Task: estimate the HSE12s result for the Va_Hf⁰ defect (11-fold site) in Hf6BGe2 (P31m) (simulation box of 27 atoms).
Answer: density of states within about 0.4 eV of the Fermi level 0.543 states/eV per atom

Task: estimate the hybrid DFT (HSE06) result for the Va_Cu⁰ defect (site 1 of 2) in MgCu2 (P63/mmc) (simulation box of 36 atoms).
Answer: density of states within about 0.4 eV of the Fermi level 0.301 states/eV per atom